{"compound": "BaFeCl4", "space_group": "I4122", "method": "r2SCAN+U+rVV10", "DOS effective mass m_d* of the conduction band [m₀]": 12, "effective conduction band density of states (300 K) [per cm³]": 1.1e+21, "energy distance to the next-lowest conduction band with the same spin orientation [eV]": 0.26, "effective mass of holes [m₀]": 28, "m*_DOS,h [m₀]": 15, "N_v at 300 K [per cm³]": 1.4e+21}
{"compound": "RbBe₂PuCl₈", "space_group": "#148", "method": "r2SCAN+rVV10", "DOS effective mass m_d* of the conduction band [m₀]": 13, "effective conduction band density of states (300 K) [per cm³]": 1.2e+21, "energy distance to the next-lowest conduction band with the same spin orientation [eV]": 0.00, "E_CBM(opposite spin) − E_CBM [eV]": 1.65, "m*_DOS,h [m₀]": 17, "N_v at 300 K [per cm³]": 1.8e+21}